Simulation summary

crystal  symmetry  case  functional  result
intermetallic Nb2WCo9  #123  Ta substituting for Nb (Ta_Nb), 1/8 substitution  PBEsol  mean density of states in a window of roughly ±0.4 eV centred on EF 0.959 states/eV per atom
rubidium mercury indium telluride RbHg2InTe4  #23  (0 1 0)-oriented surface, thickness t = 4.4 Å  HSE06  IP 5.82 eV